crystal & space group & system & functional & remark & surface energy [J/m2] \\
\hline
(11-20)-oriented AgCrS2 surface & R3m & 5.2 Å thick & DFT (LDA) & doubtful: it includes the strain energy of another functional's geometry & 0.99 \\